Within PBE+D3, Li<sub>2</sub>CdPb (Fm-3m) is found to have a density of states within about 0.2 eV of the Fermi level of 0.327 states/eV per atom and a mean Fermi velocity of 10.48 10⁵ m/s. Within PBEsol, TiSiO<sub>4</sub> (P6<sub>3</sub>mc) is found to have a volume of 20.8 Å³ per atom. In the lab, GeO2 (amorphous) shows an optical gap of 5.63 eV. Within HSE06@PBE, GeO<sub>2</sub> (Ima2) is found to have a computed band gap of 5.52 eV. Within PBE, PtCu<sub>2</sub> (P-3m1) (+1.5% biaxial strain in (0001), no Poisson relaxation) (remark: without LO-TO splitting) is found to have a highest zone-center phonon of 222 cm⁻¹. Within PBE+D3(BJ), GeSi2O6 (C222) (at 3 GPa) is found to have an electron effective mass of 0.56 electron masses. Within r²SCAN, Pb2ZrTiO6 (P4mm) (-1.2% biaxial strain in the (001) plane) is found to have a lattice constant a of 3.966 Å, a lattice constant c of 8.690 Å, a density of 7.891 g/cm³, a mean distance to the nearest neighbour of 2.060 Å, a shortest distance from O to its first shell of neighbours of 1.767 Å and a longest distance from O to its first shell of neighbours of 2.324 Å. Within PBE, Fe<sub>2</sub>PtNi (Cmmm) is found to have a magnetic moment of 1.59 μB per atom. PbAl<sub>2</sub>SnO<sub>6</sub> (P4/mmm) was studied in MACE-MPA-0 (machine-learned potential), where its formation energy equals -2.01 eV per atom.